When an O atom (bonded to 1 In and 3 Zn; 3.97 Å from the defect) at interstitial H (charge +1; as a hydroxyl; nearest metals Ga at 2.3 Å, Zn at 2.4 Å, Zn at 2.6 Å, In at 2.8 Å and In at 2.8 Å) in amorphous InGaZnO4 is calculated with LAK on r2SCAN geometries (remark: such values missed their lab check; a learned potential made the glass; includes a lasting rearrangement of the glass), the ¹⁷O QCC (C_Q) is 4.34 MHz.